First-principles data

Calculations on P42/nmc tetragonal ZrO2 containing 6.25% gadolinium and 6.25% tantalum on the metal sites (σ = 0, single SQS configuration, Zr28Gd2Ta2O64) with HSE06 on r2SCAN+rVV10 geometries (remark: the same calculation in r2SCAN+rVV10 missed its lab check) yield a relative energy (polar Pca2_1 phase = 0) of 18.2 meV per formula unit.
Calculations on the aqueous conversion of [Cu(C5H5N)(H2O)4]²⁺ (square pyramidal, doublet, ligand bound by 1 ring N) to [Cu(C5H5N)(H2O)5]²⁺ (octahedral, doublet, ligand bound by 1 ring N) (balanced by liquid water; ligand, in any protonation state: pyridine) with ωB97M-V/SMD//B3LYP-D4 with 12 explicit outer waters and a learned potential's vibrations (remark: not checked against measurements; unsure by about 10 kJ/mol) yield a standard Gibbs free energy change at 25 °C of 7.0 kJ mol⁻¹.
Calculations on the reaction Sn(CH3)3* + F* + CH4(g) → Sn(CH3)4* + HF(g) at a top Sn atom (originally bonded to 5 O and 1 F) on fluorinated (110) surface of rutile SnO2 bearing 9.3 F atoms per nm² (1.29 nm² surface cell) with rev-vdW-DF2//r2SCAN+rVV10 (remark: not checked against measurements; a state may be metastable; sensitive to the slab's thickness; the last uptake includes an O atom's return to its site) yield a ΔE_rxn for the ligand-uptake step of 2.44 eV.
Calculations on the etch step (*O)2SiF(OH) + HF(g) → (*O)SiF2(OH) + *OH (HF breaking the Si-O back bond) on a-SiO2 with 4.1 OH/nm² (Si site with initial d(Si–F) = 1.59 Å and d(Si–O) = 1.59, 1.61, 1.63 Å, 1.45 nm² supercell) with r2SCAN+rVV10 (remark: one patch of a glass that a learned potential made; one site of one small amorphous model; the reference surface relaxed to a lower form; the surface is metastable, as it has a lower form) yield a length of the Si–F bond formed in the reaction, in the product geometry of 1.58 Å and a length of the O–H bond formed in the reaction, in the product geometry of 0.96 Å.
Calculations on a substrate-free Hf0.5Zr0.5O2 film 8 cation layers thick, cut parallel to the (112) plane of the tetragonal P42/nmc crystal (Miller indices referred to a 3.6 × 3.6 × 5.2 Å cell, alternating Hf and Zr planes, 4 H2O adsorbed per 37 Å² cell on each surface) with one-shot HSE06 on r2SCAN+rVV10 orbitals and geometries (remark: this method missed its lab check; it may have no barrier to the lower form; sensitive to the arrangement of H; only metastable; the k-mesh can miss a band edge) yield an ionisation energy from the bulk band edge (mean of both faces) of 7.03 eV.
Calculations on interstitial H at the Σ3 (111)[1-10] symmetric tilt grain boundary in CsCl-type NiAl (7.04 solute atoms per nm²) with PBEsol + Landauer transport (remark: the same calculation in r2SCAN missed its lab check on pure metals' clean boundaries; may not be converged) yield an excess specific resistance relative to the clean boundary of 0.078 fΩ m², a Sharvin-corrected specific resistance of 0.757 fΩ m², a R̄ of 45.1 % and a Landauer G/A of 0.5953 ×10¹⁵ S/m².
With optB88-vdW//r2SCAN+rVV10, we obtain for the reaction [C4H9S]* + Hf(OtBu)4 → OtBu* + [C4H9S]Hf(OtBu)3 (Hf(OtBu)4 = tetrakis(tert-butoxo)hafnium) at a full inhibitor layer of butanethiol (bound by BuSH → C4H9S* + ½ H2; 5.7 per nm²), less one molecule per cell, on clean Ru(0001) surface (1.57 nm² supercell) (remark: not checked against measurements; a surface atom is drawn up, over an unknown barrier; an inhibitor lifts off the surface, over an unknown barrier; from a constrained structure, not a true saddle) an E_TS − E(separated reactants) of 5.09 eV and an activation energy E_a referenced to the adsorbed state of 6.23 eV.
Calculations on the reaction Mo(cyclo[CCHCHCHCH])(CH2CHCH2)(CO)2* → Mo(CH2CHCH2)(CO)2* + cyclo[CCHCHCHCH]* on Mo(321) with optB88-vdW//rev-vdW-DF2 (remark: this method puts whole depositions too far uphill) yield a surface reaction energy ΔE, each adsorbate in its own cell of -1.01 eV.
With HSE06-D3//r2SCAN+rVV10, we obtain for AsH3 adsorbed on bare β-Ga2O3(010) (coverage 0.73 per nm², intact) (remark: not checked against measurements; the surface is metastable, as it has a lower form; at best metastable, as a reacted form is lower in r2SCAN+rVV10) an E_ads (negative for stable adsorption) of -1.12 eV.
With r2SCAN+rVV10//rev-vdW-DF2, we obtain for BH3_ads on nickel (111) (remark: the same calculation in rev-vdW-DF2 missed its lab check on binding energies) an adsorption Gibbs free energy ΔG_ads(T, p) at T = 200 °C and p = 10 Pa, harmonic approximation of -1.38 eV, an adsorption Gibbs free energy ΔG_ads(T, p) at T = 300 °C and p = 10 Pa, harmonic approximation of -1.13 eV and an adsorption Gibbs free energy ΔG_ads(T, p) at T = 400 °C and p = 10 Pa, harmonic approximation of -0.88 eV.
With HSE06-D3(BJ)//r2SCAN+rVV10, we obtain for the etch step (*Si)SiH3 → *SiH + SiH2(g) (SiH2 leaving; once the site has reacted with 2 H2) on Si(100)(2×1) with two H atoms per dimer (one on each Si) (1.18 nm² surface cell) (remark: its k-points omit Γ, so the gap may be too wide; the saddle covers only part of the step) a computed energy gap E_g of the thin slab with its surface states at the transition state of 2.18 eV.
With ωB97M-V//ωB97X-D3(BJ), we obtain for the gas-phase reaction Ge(NH2)⁻ → Ge⁻ + NH2 (remark: not checked against measurements) an energy change on dissociation at 0 K of 2.63 eV.
Calculations on the gas-phase dissociative ionization e⁻ + MoO2Cl2(OMe2) → MoO2Cl2⁺ + Me2O + 2 e⁻ with PBE0-D3(BJ)//ωB97X-D3(BJ) (remark: not checked against measurements) yield a thermochemical threshold at 0 K of 11.89 eV.
With DFT-r2SCAN, we obtain for an O atom (bonded to 2 In, 1 Ga and 1 Zn; 3.41 Å from the defect) at interstitial H (charge +1; as a hydroxyl; nearest metals Zn at 2.4 Å, Ga at 2.5 Å, In at 2.8 Å, In at 2.9 Å and Zn at 2.9 Å) in glassy InGaZnO4 (remark: not checked against measurements; a learned potential made the glass; includes a lasting rearrangement of the glass; without the cell's charged background, about 0.2 eV higher per unit of positive charge; with the core hole its sign may differ) an initial-state O 1s core-level shift (CLS) from the mean O binding energy in the defect-free film of -0.17 eV and a change in the atom's initial-state O 1s binding energy on introducing the defect of 0.11 eV.
Calculations on a recoiling Si atom in SiGe (space group F-43m) (bonded to 4 Ge, 144-atom cell at 0 K, kicked along [0.27 -0.77 1], 48° from pointing at a bonded neighbour, on a line that passes 1.0 Å from the Si atom 3.8 Å ahead, one trajectory after a recoil of 11.9 eV) with DFT-r2SCAN (remark: not checked against measurements) yield an E_stored (relaxed defect configuration) of 7.02 eV.
Calculations on an O atom (neighbours Ga at 1.81 Å (which has 3 O), Ga at 1.88 Å (5 O), In at 2.12 Å (5 O); 2.1 Å from the defect) at an O vacancy holding one H (charge -1; as H on metal; the missing O was bonded to 1 In, 2 Ga and 1 Zn; nearest metals Ga at 1.3 Å, In at 1.7 Å, Zn at 2.7 Å, Ga at 3.1 Å and Zn at 3.3 Å) in amorphous In-Ga-Zn-O (In:Ga:Zn = 2:1:3) with HSE06 on r2SCAN geometries (remark: such values missed their lab check; a learned potential made the glass; metals trap two of the electrons, and in HSE06 such forms are almost never as stable as charge +1) yield a C_Q (e²qQ/h) of ¹⁷O of 5.26 MHz and an asymmetry parameter η of the electric field gradient tensor of 0.28.